DFT results

(Mg, Ti) co-doped layered hexagonal Al₀.₆₇Sc₀.₃₃N with 4.17% Mg and 4.17% Ti on the cation sites, layers held flat, unstressed, disorder represented by a single Al₂₈Sc₁₆Ti₂Mg₂N₄₈ quasirandom cell by r2SCAN+rVV10 (remark: not checked against measurements) → total energy relative to the wurtzite structure 41.2 meV per formula unit
rocksalt (RS) GaN supercell with 18.8 substitutional Ca atoms per 100 cation sites and 6.25 compensating vacancies per 100 N sites, unstressed, disorder represented by a single Ga₃₉Ca₉N₄₅ quasirandom cell by r2SCAN+rVV10 (remark: this method missed its lab check) → total energy relative to the wurtzite structure 421.5 meV per formula unit
zinc blende Al0.75Sc0.25N with Zn on 8.33% of the cation sites and Hf on 8.33% of the cation sites, stress-free, one quasi-random Al28Sc12Hf4Zn4N48 cell by r2SCAN+rVV10 (remark: not checked against measurements) → total energy relative to the wurtzite structure 103.1 meV per formula unit
zinc blende Zn₀.₆₇Mg₀.₃₃O doped with La on 12.5% of cation sites, charge-compensated by cation vacancies on 6.25% of cation sites, unstressed, disorder represented by a single Zn₂₃Mg₁₆La₆O₄₈ quasirandom cell by DFT-PBEsol (remark: not checked against measurements) → total energy relative to the wurtzite structure 21.7 meV per formula unit
layered hexagonal (held flat) ZnO with Mn on 8.33% of the cation sites, stress-free, one quasi-random Zn44Mn4O48 cell by DFT-PBEsol (remark: not checked against measurements; a structure has almost no gap, so the k-mesh may be too coarse) → total energy relative to the wurtzite structure 113.1 meV per formula unit
layered hexagonal (held flat) Al0.75Sc0.25N with Ca on 2.08% of the cation sites and Si on 2.08% of the cation sites, stress-free, one quasi-random Al34Sc12SiCaN48 cell by DFT-PBEsol (remark: not checked against measurements) → total energy relative to the wurtzite structure 85.6 meV per formula unit
Sr+Hf co-substituted AlN in the zinc blende structure (cation site fractions: Sr 8.33%, Hf 8.33%), unstressed, disorder represented by a single Al₄₀Sr₄Hf₄N₄₈ quasirandom cell by HSE06 on r2SCAN+rVV10 geometries (remark: not checked against measurements) → total energy relative to the wurtzite structure 56.1 meV per formula unit
h-BN-like ZnO with 41.7% Ca substitution on the cation sublattice, layers constrained to be planar, unstressed, disorder represented by a single Zn₂₈Ca₂₀O₄₈ quasirandom cell by DFT (r2SCAN) (remark: not checked against measurements) → total energy relative to the wurtzite structure 33.0 meV per formula unit